Computed values

initially bare diamond(100), with symmetric dimers (2×1), after adsorbing 4.0 HCl per nm², 1.01 nm² surface cell
functional: r2SCAN+rVV10
remark: from a provisional projection; r2SCAN+rVV10's magnetism here may be an artefact
⟨ICOHP⟩ of intact C–C back bonds, before modification, surface C sites taking up 1 added Cl: -12.84 eV
mean ICOHP of the intact C–C back bonds after modification, for surface C bonded to 1 added Cl: -10.23 eV